Calculated properties

| crystal | case | method | remark | decadic logarithm of the rate per available site in 1/s, from the gas phase over the barrier, at 1 Torr and 100 °C | decadic logarithm of the rate per available site in 1/s, from the gas phase over the barrier, at 1 Torr and 200 °C | decadic logarithm of the rate per available site in 1/s, from the gas phase over the barrier, at 1 Torr and 300 °C | decadic logarithm of the rate per available site in 1/s, from the gas phase over the barrier, at 1 Torr and 400 °C |
|---|---|---|---|---|---|---|---|
| SiO2(101) surface (α-cristobalite) bearing 4.9 OH/nm² as single silanols | reaction O-Co(iPr-amd)* + H2 → O-CoH* + HiPr-amd (co-reactant's ligand exchange; following O-H* + Co(iPr-amd)2 → O-Co(iPr-amd)* + HiPr-amd; the grafted Co is bonded to one O and one OH of the surface; iPr-amd = N,N'-diisopropylacetamidinato), 1.63 nm² simulation cell | transition-state theory on ωB97M-V//r2SCAN+rVV10 | r2SCAN+rVV10 missed its lab check on barriers; the products lie above the transition state; the reference surface isn't in its lowest form; the reference surface relaxed to a lower form | -5.1 | -3.3 | -2.1 | -1.2 |